Computed values

- NaMnCrF6 in #150: r²SCAN+U formation energy per atom -3.0 eV/atom